DFT results

an adlayer of NH on Al/Ni-terminated NiAl(110), 0.94 nm² cell by RPBE//rev-vdW-DF2 (remark: not checked against measurements) => mean formation energy per adsorbate (1.1 per nm², against NH3(g) and H2(g)) 0.18 eV, mean formation energy per adsorbate (6.4 per nm², against NH3(g) and H2(g)) 0.08 eV, mean formation energy per adsorbate (8.5 per nm², against NH3(g) and H2(g)) 0.06 eV
decomposition of surface-bound cyclo[CH(SiH2)CHCHCHCH] to surface cyclopentadienyl and surface SiH2 on CoSi(100) terminated by both Co and Si by harmonic transition-state theory on r2SCAN+rVV10//rev-vdW-DF2 (remark: the same calculation in rev-vdW-DF2 missed its lab check on barriers; the slab's lower magnetic state isn't used) => log10 of the forward rate constant in s⁻¹ (200 °C) 4.7, log10 of the forward rate constant in s⁻¹ (300 °C) 6.3, log10 of the forward rate constant in s⁻¹ (400 °C) 7.5, log10 of the backward rate constant in s⁻¹ (300 °C, per site at unit coverages) 8.5
gas-phase reaction NHCHCHNH → NHCHCNH + H by ωB97M-V//PBE0-D3(BJ) (remark: not checked against measurements) => reaction enthalpy at 298 K 395.3 kJ/mol
clean (110) surface of RuAl, surface Al atom (bonded to 6 Ru and 3 Al, and to N of the adsorbate; 0.2 Å above the adsorbate-free surface's top heavy atom) beside intact adsorbed ZrCp(NMe2)3, coverage = 1.00/nm2 by r2SCAN ΔSCF on r2SCAN+rVV10 geometries (remark: its lab check passed, but had no case like this; its calibration, in a metal, may not carry over) => core-level Al 2p3/2 binding energy (from the Fermi level, calibrated to one measured line) 72.24 eV
*SiH4 → *SiH3 + *H on Mo(110) predosed with oxygen to 8.0 atoms nm⁻², in-plane cell area 1.12 nm² by optB88-vdW//rev-vdW-DF2 (remark: the same calculation in rev-vdW-DF2 missed its lab check on clean surfaces' barriers; the layer rearranges into a higher form than its reference, and a lower one may exist; an adsorbed state may be short-lived; the top lies below the separated reactants or products) => reverse activation barrier from the separately adsorbed products -0.22 eV
InGaZnO4 (amorphous, low density, 5.53 g/cm³), O atom (bonded to 1 In, 1 Ga and 2 Zn; 3.45 Å from the defect) at interstitial H (charge -1; as H on metal; nearest metals Zn at 1.6 Å, Zn at 2.0 Å, Zn at 2.6 Å, Ga at 3.1 Å and Ga at 3.2 Å) by HSE06 on r2SCAN geometries (remark: such values missed their lab check; a learned potential made the glass; usually not the lowest form at this charge) => quadrupole coupling C_Q of ¹⁷O 3.96 MHz
clean Au(111), ordered monolayer of the carboxylic acid C13H26O2 (R-COOH → RCOO* + ½ H2, R = dodecyl), molecular coverage 4.58 nm⁻², 1 per periodic cell by r2SCAN+rVV10 on rev-vdW-DF2 geometries (remark: not checked against measurements; without the herringbone reconstruction) => reaction energy per molecule (from the uncoated surface and the gas, negative if favourable) -0.76 eV, work function of the uncoated surface 5.25 eV
Si substituting for Ni at the coincidence interface of Pnma NiSi(010) with Ta-terminated WC-type TaN(0001), most stable site, one antisite atom per 1.42 nm², matched at 5:19 surface cells, rotated by 7.4°, TaN strained by 3.5% and -3% by r²SCAN (remark: an idealized interface, with no sites tried inside the TaN) => shortest Si-Ni distance from the antisite atom 2.33 Å, shortest Si-Si distance from the antisite atom 2.42 Å, shortest Si-Ta distance from the antisite atom 2.60 Å, Bader charge of the Si antisite atom -0.19 e, Hirshfeld magnetic moment of the Si antisite atom 0.00 μB, Voronoi volume of the Si antisite atom 13.3 Å³
RuCp2 adsorbed on a free monolayer of WS2, coverage 0.72 per nm², intact by r2SCAN+rVV10 (remark: not checked against measurements) => adsorption energy (negative if bound) -0.47 eV
amorphous Al2O3 with 7.2 OH per nm², reaction OH* + triazole → C2H2N3* + H2O (triazole = 1,2,4-triazole), 1.11 nm² cell, gas at 10 Pa by transition-state theory on rev-vdW-DF2//r2SCAN+rVV10 (remark: this method missed its lab check on sticking probabilities; a lower path may exist; one patch of a glass that a learned potential made; other bonds change too; the slab has a lower form) => log10 of the reverse rate constant in s⁻¹ (250 °C) 11.7, log10 of the reaction probability per collision (250 °C) -5.2
W (space group Im-3m), free-standing 0.67 nm thick (110) film, 3 atomic layers by PBEsol on rescaled r2SCAN geometries (remark: this method missed its lab check on elements' work functions) => work function 4.95 eV
subsurface interstitial O under the ferromagnetic Ni(111) surface, 2.1 O atoms/nm², most stable site up to 2.15 Å deep by r2SCAN+rVV10 on rescaled rev-vdW-DF2 geometries (remark: the same calculation in rev-vdW-DF2 missed its lab check on pure metals) => absorption energy (O taken from gaseous H2O minus H2, negative if exothermic) 2.43 eV, energy relative to O on the surface 2.55 eV
NH2* → NH* + H* on Ru(0001) precovered with 5.9 × 10¹⁴ NH cm⁻², in-plane cell area 1.02 nm² by r2SCAN+rVV10//rev-vdW-DF2 (remark: not checked against measurements; the layer rearranges into a lower form than its reference) => reaction energy (each species adsorbed separately) -0.24 eV
Pt5AgSi (space group P4/mmm, No. 123) by PBEsol + Boltzmann transport (remark: the same calculation in r2SCAN missed its lab check) => phonon-limited resistivity at 673 K (along a) 26.9 μΩ cm, phonon-limited resistivity at 673 K (along c) 34.1 μΩ cm, phonon-limited resistivity at 673 K (averaged over directions) 28.9 μΩ cm
Ge-Si bond breaking by H2O in the water-solvated Ge(GeH3)2(OH)-SiH3 cluster model of SiGe, pure water, 3 explicit water molecules added, direct reaction, no adduct formed by PBE0-D3(BJ)/SMD//B3LYP-D4 (remark: this method missed its lab check; ωB97M-V's barriers for Ge and SiGe are far above those from measured etch rates) => Gibbs energy barrier at 25 °C (largest rise from the reactants or any minimum reached first) 162.0 kJ/mol, log10 of the Eyring rate per bond in s⁻¹ (25 °C, in pure water) -15.6
OH-terminated α-cristobalite SiO2(101), 4.9 single SiOH/nm², reaction O-Hf(C5H5)(NMe2)2* + O3 → O-Hf(NMe2)2(C5H5O3)* (oxidant's insertion; following O-H* + HfCp(NMe2)3 → O-Hf(C5H5)(NMe2)2* + HNMe2; the grafted Hf is bonded to one O of the surface), A = 1.63 nm² per surface cell by r2SCAN+rVV10 (remark: an electron probably moves on adsorption; its electronic state is in doubt; the surface has already gained unpaired spins) => zero-point correction to the activation barrier (from the adsorbed state) 0.01 eV, zero-point correction to the adsorption energy before reaction 0.02 eV
β-SiC, Co_Si center by HSE (remark: less sure for a partly filled d or f shell; this method missed its lab check) => transition level above valence band (+1/0) 1.00 eV, transition level below conduction band (+1/0) 1.23 eV, transition level above valence band (0/-1) 1.28 eV, transition level below conduction band (0/-1) 0.94 eV
wurtzite AlN with Si on 6.25% of the cation sites and compensating vacancies on 2.08% of the cation sites, (0001) film at -3% biaxial strain, one quasi-random Al44Si3N48 cell, single domain by LDA (remark: the same calculation in r2SCAN+rVV10 missed its lab check) => piezoelectric constant d33,f of a clamped film (along its normal) 2.58 pm/V
wurtzite AlN (space group P63mc), Au on Al's site, charge -2, no free-carrier scattering, 1e20 defects/cm³, averaged over directions by r2SCAN + T-matrix and Boltzmann transport (remark: this method missed its lab check on dopants that give free carriers; the defect's scattering is probably a little low; may not be converged in the phonon mesh; rough, as an atom is too loosely held to be harmonic) => lattice thermal conductivity at 300 K (free paths limited by boundaries to 20 nm) 26.8 W/(m K), lattice thermal conductivity at 300 K (free paths limited by boundaries to 100 nm) 54.8 W/(m K), lattice thermal conductivity at 300 K (free paths limited by boundaries to 1000 nm) 89.9 W/(m K)
the gas-phase dissociative ionization e⁻ + BCl(OMe) → BCl + OCH3⁺ (rearranged) + 2 e⁻ by CCSD(T)//ωB97X-D3(BJ) (remark: not checked against measurements) => thermochemical threshold energy at 0 K 11.17 eV
gas-phase reaction Pd(Me-amd)2 + H2O → Pd(OH)(Me-amd) + HMe-amd, Me-amd: N,N'-dimethylacetamidinato by CCSD(T)//PBE0-D3(BJ) (remark: not checked against measurements; the saddle lies below the separated products; the barrier from the reactants' complex may be much higher) => activation enthalpy at 298 K (one step, from separated reactants) 42.8 kJ/mol
amorphous HfO2 with 6.7 OH per nm², reaction [C4H4N]* + HfCl4 → Cl* + [C4H4N]HfCl3 at a full inhibitor layer of pyrrole (bound by pyrrole + OH* → C4H4N* + H2O; 3.3 per nm²), less one molecule per cell,, 1.19 nm² cell by optB88-vdW//r2SCAN+rVV10 (remark: not checked against measurements; one patch of a glass that a learned potential made; the separated products may be too high) => reaction energy (from the separated reactants to the separated products) 0.01 eV
Nb2N (space group P-31m), dissolved Ru, rich limits set by the pure elements or spontaneous vacancies, ignoring other compounds by r²SCAN (remark: this method missed its lab check; this route is in doubt) => equilibrium activation energy of diffusion by Nb vacancies, from its most stable site (Nb-rich) 5.30 eV, equilibrium activation energy of diffusion by Nb vacancies, from its most stable site (N-rich) 3.72 eV
deprotonation of [Ge(OH)2(H2O)] to [Ge(OH)3]⁻ and H⁺ in aqueous solution by ωB97M-V/SMD//B3LYP-D4 with 12 explicit outer waters (remark: this method missed its lab check; the method's mean absolute error on like measurements is 1.6 log units) => pKa at 25 °C 7.3, standard Gibbs energy of reaction at 25 °C 41.7 kJ/mol